{"formula": "the gas-phase ion-pair formation e⁻ + Hf(SiH3)Cl3 → Hf(SiH3)Cl2⁺ + Cl⁻ + e⁻", "xc": "CCSD(T)//ωB97X-D3(BJ)", "remark": "not checked against measurements", "thermochemical threshold energy at 0 K [eV]": 9.23}
{"formula": "e + Fe(O2CH)2 → O2CH + Fe(O2CH)+ + 2e (dissociative ionization, gas phase)", "xc": "r2SCAN-D4//ωB97X-D3(BJ)", "remark": "not checked against measurements", "thermochemical threshold energy at 0 K [eV]": 12.07}